Computed values

Task: estimate the r2SCAN meta-GGA result for CsCaSbSe<sub>4</sub> (P2<sub>1</sub>, No. 4).
Answer: magnetic moment per atom 0.0 Bohr magnetons per atom